Computed values

* H2O2 on partially silylated alpha-cristobalite SiO2(101) with 2.4 OSiMe3 and 2.4 OH per nm², non-dissociative adsorption, θ = 0.61 nm⁻²: r²SCAN+rVV10 (remark: one of several forms of this termination; at best metastable, as a reacted form is lower in r2SCAN+rVV10) shortest H-bond distance r(H···O), surface-donated 1.73 Å, largest change in oxygen-hydrogen bond length on adsorption 0.013 Å, largest change in O–O bond distance upon adsorption -0.007 Å